DFT results

Task: estimate the r2SCAN+rVV10 result for an M-phase (P21/c) HfO2 (011) film with 8 layers of metal ions and vacuum on both sides (with 3 adsorbed HCl per face in a 37 Å² surface unit cell) (remark: not checked against measurements; some molecules are loosely bound and turn easily; sensitive to the arrangement of H; the k-mesh can miss a band edge).
Answer: ionisation energy (mean of both faces) 8.30 eV, EA (average of both surfaces) 4.13 eV and computed band gap (counting any surface states) 4.17 eV

Q: What does transition-state theory on r2SCAN+rVV10 give for the reaction O-AlMe(OiPr)* + O3 → O-Al(OiPr)(OOOMe)* (oxidant's insertion; following O-H* + AlMe2(OiPr) → O-AlMe(OiPr)* + CH4; the grafted Al is bonded to one O and one OH of the surface) on α-cristobalite SiO2(101) with 4.9 single silanols per nm² (1.63 nm² cell) (remark: not checked against measurements; a barrierless path may exist; a lower path may exist; one determinant describes ozone poorly)?
A: The log10 of the reaction rate per free site in s⁻¹ from the gas at 1 Torr and 100 °C is 4.5, the log10 of the reaction rate per free site in s⁻¹ from the gas at 1 Torr and 200 °C is 4.0, the log10 of the reaction rate per free site in s⁻¹ from the gas at 1 Torr and 300 °C is 3.7, the log10 of the reaction rate per free site in s⁻¹ from the gas at 1 Torr and 400 °C is 3.5, the base-10 logarithm of the rate constant (s⁻¹) at 100 °C, with the adsorbed state as the initial state is 10.9 and the base-10 logarithm of the rate constant (s⁻¹) at 200 °C, with the adsorbed state as the initial state is 11.1.

Q: What does PBE0-D3(BJ)//ωB97X-D3(BJ) give for the gas-phase dissociation Ta(NEtMe) → Ta + NEtMe (remark: not checked against measurements; an atom's spin-orbit lowering may be too small)?
A: The bond dissociation energy D_0 is 3.54 eV.

Q: What does HSE06 on r2SCAN geometries give for an O atom (bonded to 1 In, 1 Ga and 1 Zn; 3.26 Å from the defect) at an O vacancy (charge 0; the missing O was bonded to 2 In and 1 Zn; nearest metals Zn at 1.7 Å, In at 1.9 Å, In at 2.4 Å, Zn at 2.9 Å and Zn at 3.1 Å) in InGaZnO4 quenched into the amorphous state at 270 K ps⁻¹ (remark: such values missed their lab check; a learned potential made the glass)?
A: The ¹⁷O C_Q is 6.13 MHz.

Q: What does rev-vdW-DF2 give for an antiparallel bilayer of Bi2Se3 on InSe sliding from AbbA BaCbA to AbbA CbAcB stacking (sites lettered from the bottom, anions in capitals, strained to a common lattice) (remark: not checked against measurements; sensitive to the choice of valence shells)?
A: The interlayer binding energy (in AbbA CbAcB stacking) is 17.82 meV/Å², the sliding barrier (out of AbbA CbAcB stacking) is 32.33 meV per unit cell, the sliding barrier per area (out of AbbA CbAcB stacking) is 2.227 meV/Å², the sliding barrier (out of AbbA BaCbA stacking) is 13.33 meV per unit cell and the peak interlayer shear stress (out of AbbA CbAcB stacking) is 453 MPa.

Q: What does DFT (r2SCAN) give for H at an interstitial site in a-In2O3 (q = -1, H attached to an O that binds In at 2.31 Å, 2.32 Å and 2.49 Å, with the second-nearest O 2.21 Å from H) (remark: a learned potential made the glass; this method's wavenumbers just missed their lab check)?
A: The harmonic O-H stretching frequency is 3650 1/cm, the O–H bond distance is 0.970 angstrom and the net charge on H by Bader partitioning is 0.55 e.

Q: What does DFT (r2SCAN) give for sulfur occupying nickel sites at a Σ7 (321)/[-111] symmetrical tilt boundary in NiAl with the CsCl structure (areal solute density 1.09 atoms/nm²)?
A: The minimum S–Ni separation is 2.30 angstrom, the minimum S–Al separation is 2.38 angstrom, the Bader charge qB of the S impurity is -1.46 e and the Δδn (normal expansion, relative to clean GB) is 0.13 angstrom.

Q: What does optB88-vdW//r2SCAN+rVV10 give for MoO2Cl2 adsorbed on a full inhibitor layer of pivalic acid (bound by tBuCOOH → C5H9O* + O* + ½ H2; 2.6 per nm²), less one molecule per cell, on bare Mo(110) (1.54 nm² cell) (remark: not checked against measurements)?
A: The ΔE_ads for the molecularly adsorbed state (negative = stable) is -3.83 eV.